Computed values

Formula; Symmetry; Functional; Surface energy σ [J/m2]
Li2Ba2AgAsTe2(0001); P3m1, trigonal; r2SCAN+rVV10; 0.49
Ni2MnGa(213); I4/mmm, tetragonal; DFT-r2SCAN; 1.92